DFT results

aluminium nitride, yttrium on the aluminum site paired with a nitrogen monovacancy, minimum-energy configuration at every charge state by r2SCAN (remark: not checked against measurements) → minimum principal component of the elastic dipole tensor for q = 0 (positive = expansive) 9.4 eV, intermediate principal elastic dipole component, charge 0 (sign convention: positive = expansive) 12.0 eV, largest eigenvalue of the defect force-dipole tensor at charge 0 (positive when the defect expands the lattice) 17.3 eV
alpha-aluminium oxide, silicon on the aluminum site paired with silicon on the aluminum site, minimum-energy configuration at every charge state by HSE06 (remark: the pair may not be bound; not checked against measurements) → lowest of the three principal elastic dipole components, charge +2, Fermi level pinned to the VBM (positive = lattice dilation) -13.2 eV, intermediate principal value of the elastic dipole tensor (positive = expansive) for charge state +2, Fermi level at the VBM -13.0 eV, largest principal value of the elastic dipole tensor in charge state +2 with the Fermi level at the VBM (positive for lattice expansion) 4.3 eV
monoclinic hafnium dioxide, barium on the hafnium site paired with fluorine on the oxygen site, minimum-energy configuration at every charge state by HSE06 (remark: not checked against measurements) → lowest of the three principal elastic dipole components, charge -3, Fermi level pinned to the VBM (positive = lattice dilation) 20.0 eV, intermediate principal value of the elastic dipole tensor (positive = expansive) for charge state -3, Fermi level at the VBM 25.9 eV, largest principal value of the elastic dipole tensor in charge state -3 with the Fermi level at the VBM (positive for lattice expansion) 34.1 eV
gallium(III) nitride, scandium on the gallium site paired with a gallium monovacancy, minimum-energy configuration at every charge state by r2SCAN (remark: not checked against measurements) → lowest of the three principal elastic dipole components, charge -1, Fermi level pinned to the VBM (positive = lattice dilation) 5.9 eV, intermediate principal value of the elastic dipole tensor (positive = expansive) for charge state -1, Fermi level at the VBM 9.7 eV, largest principal value of the elastic dipole tensor in charge state -1 with the Fermi level at the VBM (positive for lattice expansion) 11.2 eV
beta-trisilicon tetranitride, aluminum on the silicon site paired with carbon on the nitrogen site, minimum-energy configuration at every charge state by r2SCAN (remark: the pair may not be bound; the supercell may bias an open shell's anisotropy; not checked against measurements) → lowest of the three principal elastic dipole components, charge -1, Fermi level pinned to the VBM (positive = lattice dilation) 10.8 eV, intermediate principal value of the elastic dipole tensor (positive = expansive) for charge state -1, Fermi level at the VBM 12.6 eV, largest principal value of the elastic dipole tensor in charge state -1 with the Fermi level at the VBM (positive for lattice expansion) 17.2 eV
elemental silicon, substitutional bismuth paired with substitutional indium, minimum-energy configuration at every charge state by DD-r²SCAN → minimum principal component of the elastic dipole tensor for q = 0 (positive = expansive) 15.0 eV, intermediate principal elastic dipole component, charge 0 (sign convention: positive = expansive) 16.5 eV, largest eigenvalue of the defect force-dipole tensor at charge 0 (positive when the defect expands the lattice) 16.5 eV
4H-SiC (P63mc), Sc on Si's site next to a vacancy of C, in its lowest form at each charge by HSE06 (remark: not checked against measurements) → minimum principal component of the elastic dipole tensor for q = 0 (positive = expansive) -0.1 eV, intermediate principal elastic dipole component, charge 0 (sign convention: positive = expansive) 7.9 eV, largest eigenvalue of the defect force-dipole tensor at charge 0 (positive when the defect expands the lattice) 13.1 eV
gallium(III) arsenide, zinc on the gallium site paired with an arsenic monovacancy, minimum-energy configuration at every charge state by HSE06 → minimum principal component of the elastic dipole tensor for q = 0 (positive = expansive) -10.8 eV, intermediate principal elastic dipole component, charge 0 (sign convention: positive = expansive) -1.9 eV, largest eigenvalue of the defect force-dipole tensor at charge 0 (positive when the defect expands the lattice) -0.1 eV
cubic scandium(III) oxide (#206), gold in an interstitial position, at the lowest point of the migration energy curve by r2SCAN (remark: a rival form or path lies close; not checked against measurements) → lowest of the three principal elastic dipole components, charge +1, Fermi level pinned to the VBM (positive = lattice dilation) 11.9 eV, intermediate principal value of the elastic dipole tensor (positive = expansive) for charge state +1, Fermi level at the VBM 17.5 eV, largest principal value of the elastic dipole tensor in charge state +1 with the Fermi level at the VBM (positive for lattice expansion) 21.0 eV
MgO (Fm-3m), interstitial Cr, in the lowest form on its migration path by PBEsol (remark: the supercell may bias an open shell's anisotropy; not checked against measurements) → lowest of the three principal elastic dipole components, charge +1, Fermi level pinned to the VBM (positive = lattice dilation) 19.1 eV, intermediate principal value of the elastic dipole tensor (positive = expansive) for charge state +1, Fermi level at the VBM 31.4 eV, largest principal value of the elastic dipole tensor in charge state +1 with the Fermi level at the VBM (positive for lattice expansion) 33.4 eV
aluminium arsenide, iron on the aluminum site, minimum-energy configuration at every charge state by r2SCAN (remark: not checked against measurements) → lowest of the three principal elastic dipole components, charge -1, Fermi level pinned to the VBM (positive = lattice dilation) -0.1 eV, intermediate principal value of the elastic dipole tensor (positive = expansive) for charge state -1, Fermi level at the VBM -0.1 eV, largest principal value of the elastic dipole tensor in charge state -1 with the Fermi level at the VBM (positive for lattice expansion) 0.9 eV
tetragonal germanium oxide, potassium in an interstitial position, at the lowest point of the migration energy curve by HSE06 (remark: not checked against measurements) → lowest of the three principal elastic dipole components, charge +1, Fermi level pinned to the VBM (positive = lattice dilation) 13.6 eV, intermediate principal value of the elastic dipole tensor (positive = expansive) for charge state +1, Fermi level at the VBM 45.9 eV, largest principal value of the elastic dipole tensor in charge state +1 with the Fermi level at the VBM (positive for lattice expansion) 45.9 eV
baddeleyite (zirconium oxide), calcium on the zirconium site paired with nitrogen on the oxygen site, minimum-energy configuration at every charge state by DD-r²SCAN (remark: the supercell may bias an open shell's anisotropy; not checked against measurements) → lowest of the three principal elastic dipole components, charge +2, Fermi level pinned to the VBM (positive = lattice dilation) 7.2 eV, intermediate principal value of the elastic dipole tensor (positive = expansive) for charge state +2, Fermi level at the VBM 16.6 eV, largest principal value of the elastic dipole tensor in charge state +2 with the Fermi level at the VBM (positive for lattice expansion) 21.8 eV
cubic yttrium(III) oxide, iron on the yttrium site, minimum-energy configuration at every charge state by HSE06 (remark: the supercell may bias an open shell's anisotropy; not checked against measurements) → lowest of the three principal elastic dipole components, charge -1, Fermi level pinned to the VBM (positive = lattice dilation) -5.3 eV, intermediate principal value of the elastic dipole tensor (positive = expansive) for charge state -1, Fermi level at the VBM -4.4 eV, largest principal value of the elastic dipole tensor in charge state -1 with the Fermi level at the VBM (positive for lattice expansion) -2.5 eV
cubic carbon (#227), substitutional aluminum paired with substitutional beryllium, minimum-energy configuration at every charge state by HSE06 → lowest of the three principal elastic dipole components, charge +1, Fermi level pinned to the VBM (positive = lattice dilation) 11.6 eV, intermediate principal value of the elastic dipole tensor (positive = expansive) for charge state +1, Fermi level at the VBM 35.0 eV, largest principal value of the elastic dipole tensor in charge state +1 with the Fermi level at the VBM (positive for lattice expansion) 35.0 eV
low quartz (silicon dioxide), boron on the silicon site paired with zirconium on the silicon site, minimum-energy configuration at every charge state by r2SCAN (remark: not checked against measurements) → lowest of the three principal elastic dipole components, charge -1, Fermi level pinned to the VBM (positive = lattice dilation) -2.8 eV, intermediate principal value of the elastic dipole tensor (positive = expansive) for charge state -1, Fermi level at the VBM 1.0 eV, largest principal value of the elastic dipole tensor in charge state -1 with the Fermi level at the VBM (positive for lattice expansion) 8.3 eV